perovskite-type YRh3B, (221) surface / PBEsol / surface energy: 2.50 J/m²